Calculated properties

With DFT-PBEsol, we obtain for 1L In2SeTe2 (α-In2Se3 prototype, bottom→top Se-In-Te-In-Te) (reversed polarity (4-fold metal at top), cell clamped to the polar one (4-fold metal at bottom)) (remark: not checked against measurements; the gap closes away from the polar form, so it's sensitive to the k-mesh) an energy relative to the polar form of 19.20 meV per 5-atom cell.
With r2SCAN+rVV10, we obtain for an α-In2Se3-type monolayer of AlInS2Se (S-Al-Se-In-S from the bottom) (the polar form is the one with its fourfold metal below, in a form with the polarity reversed, on its own relaxed lattice) (remark: not checked against measurements) an energy relative to the polar form of 126.49 meV per 5-atom cell.
Calculations on 1L Al2Se2Te (α-In2Se3 prototype, bottom→top Se-Al-Te-Al-Se) (octahedral-metal form with centred middle anion (AbCaB), at the polar phase's lattice) with DFT (LDA) (remark: not checked against measurements; the gap closes away from the polar form, so it's sensitive to the k-mesh) yield an energy relative to the polar form of -74.67 meV per 5-atom cell.
With r2SCAN+rVV10, we obtain for an α-In2Se3-type monolayer of In2S3 (in a form with sixfold metals and the middle anion off-centre, on the polar form's lattice) (remark: not checked against measurements) an energy relative to the polar form of -25.54 meV per 5-atom cell.